Calculations on Ga7 N8 Sc1 [Cm, no. 8] with HSE06 yield a magnetic moment of 0.00 μB/atom.
With r²SCAN, we obtain for In1 O1 Sr3 [Pm-3m, no. 221] a B0 of 43 GPa.
Calculations on the (110) Ga15 Sc1 Se32 Te8 surface [I-4, no. 82] with r²SCAN yield a surface formation energy of 0.23 J/m^2.
Calculations on Al2 O6 Sr3 [R3c, no. 161] with r²SCAN yield a magnetic moment of 0.00 μB/atom.